DFT results

| Formula | Case | Functional | Remark | Result |
|---|---|---|---|---|
| an interstitial O2 molecule in amorphous InGaZnO4 | at a site beside a void where it rests at charge 0 as a triplet O2 molecule, with O bonded to no metal, and O bonded to no metal, Fermi level at the conduction band minimum, against O2 gas | r²SCAN | a learned potential made the glass; not checked against measurements, and a related check on crystals missed; without dispersion; one site in one model; includes a lasting rearrangement of the glass | formation energy at charge -1 -0.35 eV; formation energy at charge -2 -0.63 eV |
| Ru(10-11) with adsorbed CHCHCHCHCH | - | optB88-vdW//rev-vdW-DF2 | the same calculation in rev-vdW-DF2 missed its lab check | formation energy referenced to gas-phase CH4 and H2 3.48 eV |
| CH adsorbed on Rh(111) precovered with 4.0 I per nm² | 1.01 nm² cell | rev-vdW-DF2 | this method missed its lab check on clean surfaces | formation energy referenced to gas-phase CH4 and H2 0.89 eV; adsorption energy difference from the bare surface (positive if weaker) 0.30 eV |
| CCCH(O)CHCHCH ring adsorbed on Mo(110) | - | r2SCAN+rVV10//rev-vdW-DF2 | the same calculation in rev-vdW-DF2 missed its lab check | formation energy w.r.t. H2O(g) + CH4(g) + H2(g) 5.56 eV |